DFT results

crystal; space group; case; method; remark; result; measured
Nb2Pt3S6Se4; P3m1, No. 156; neutral S vacancy defect (site 3 of 6), 45-atom host supercell, chemical potentials taken from the elemental phases; vdW-DF3-opt2; doubtful: it includes the strain energy of another functional's geometry; ΔE_f 1.98 eV; -
Hf2AgZn2; P4/mbm, No. 127; neutral N interstitial, 30-site supercell; r²SCAN; -; mean density of states in a window of roughly ±0.4 eV centred on E_F 0.502 states/eV per atom; -
Sc2MoO6; P4_2/mnm, No. 136; neutral Sc-on-Mo antisite, 36-site supercell; r²SCAN; -; "mean outward NN displacement Δr around the defect 0.144 Å; maximum host-atom displacement 0.171 Å"; -
SrCaAuAg; -; thin (110)-oriented layer, t ≈ 8 Å, outermost Ag atoms replaced with Hg; MS-PBEl; -; mean density of states in a window of roughly ±0.2 eV centred on E_F 0.807 states/eV per atom; -
(100) BaPd2GeAs surface; I4/mmm, No. 139; film thickness 4.4 Å; GGA-PBEsol; -; mean density of states in a window of roughly ±0.2 eV centred on E_F 1.024 states/eV per atom; -
geikielite (MgTiO3); R-3; Fe substituting for Mg, 1 in 8; r²SCAN; -; "length of lattice vector a 5.056 Å; cell length c 13.88 Å; average of the 6 shortest interatomic distances from the doping site 2.104 Å; volume change per atom 0.129 %"; -
Sc6Cu5Zn; Cmmm, No. 65; substitutional Hf on the Sc site (next to 7 Cu, 6 Sc and 1 Zn), sublattice concentration 1/18; PET-OMAD-S (machine-learned potential); -; ΔE_sub 0.36 eV; -
WO3; P-421m; Au substituting for W, 1 in 8; TASK; doubtful; net spin magnetic moment per cell 1 μB; -
TaWSi; P-62m; -; r²SCAN-L; -; mean density of states in a window of roughly ±0.4 eV centred on E_F 0.368 states/eV per atom; -
Ti4MoRh3; P4/mmm, No. 123; -; PET-MAD-S 1.6 (machine-learned potential); -; cell volume per atom 15.1 Å^3/atom; -
(11-20) FrRhF6 surface; R-3, No. 148; film thickness 12.0 Å; HSE; doubtful: the cell isn't fully relaxed; computed band-gap energy 1.78 eV; -
Fe4CoAl2; R-3m, No. 166; -; GGA-PBEsol; without LO-TO splitting; top zone-centre optical mode 372 cm-1; -
(100) Mg4PtCu surface; I422, No. 97; film thickness 12.8 Å; HSE12s; doubtful; mean density of states in a window of roughly ±0.2 eV centred on E_F 0.297 states/eV per atom; -
BaGdO3; R-3c, No. 167; -; r²SCAN; -; frequency of the lowest Γ-point optical mode (negative values denote imaginary frequencies) -34.94 cm-1; -
Hf3S3Se2Te; R3, No. 146; isolated sheet, 1 monolayer; HSEsol; -; computed band-gap energy 1.13 eV; -
titanium aluminide; P3m1, No. 156; substitutional Nb on the Ti site (site 1 of 5), sublattice concentration 1/20; r²SCAN; -; "length of lattice vector a 2.910 Å; cell length c 22.65 Å; average of the 12 shortest interatomic distances from the doping site 2.885 Å; volume change per atom 0.022 %"; -
Ni2AgSi; P4/mmm; (110) surface, 9.7 Å film; HSE; -; work function φ 4.59 eV; -
rutile SnO2; P42/mnm; (101) surface, 8.0 Å film; GGA-PBEsol; -; IP 7.25 eV; SnO2 (P42/mnm): ionisation energy 7.9 eV
Ba2Zn2AsSbF2; P4mm, No. 99; substitutional Ga on the Zn site, sublattice concentration 1/8; BEEF-vdW; doubtful: it includes the strain energy of another functional's geometry; ΔE_sub 0.22 eV; -
Pt5S3Se6Te; P3m1; neutral Li interstitial, 45-atom cell; SOGGA11; -; mean density of states in a window of roughly ±0.4 eV centred on E_F 0.315 states/eV per atom; -
MnCoGe; P31m, No. 157; neutral Ge vacancy defect (next to 6 Co and 3 Mn), 27-site supercell; vdW-DF2; -; "mean density of states in a window of roughly ±0.4 eV centred on E_F 0.860 states/eV per atom; near-E_F spin polarization -9.42 %; net spin magnetic moment per cell 32.73 μB; largest local magnetic moment (spin contribution) 2.906 μB"; -
BeZnGe2As4; I-4, No. 82; -; GGA-PBEsol; -; conduction-band effective mass 0.20 m₀; -
(101) Co8Sn surface; I4/mmm, No. 139; film thickness 9.7 Å; r²SCAN+rVV10; -; net magnetic moment μ 1.63 μB per atom; -
(110) CaYAuSn surface; F-43m, No. 216; film thickness 12.9 Å; r²SCAN; -; E_surf 0.73 J m⁻²; -